Compound & System & Theory & Remark & Length of the breaking Ni–C bond [angstrom] & Bond order (Mayer) of the Ni–C bond undergoing cleavage & Length of the breaking H–O bond [angstrom] & Bond order (Mayer) of the H–O bond undergoing cleavage & Ni···O separation in the nascent bond [angstrom] & BO_Mayer(Ni–O) of the forming bond \\
\hline
transition state of the gas-phase protolysis Ni(CH2CHCH2)Cp + CH3CH2OH → Ni(CH3CH2O)Cp + CH3CHCH2 & singlet pathway & ωB97X-D3(BJ) & spin-contaminated & 2.06 & 0.96 & 1.25 & 0.37 & 1.89 & 0.58 \\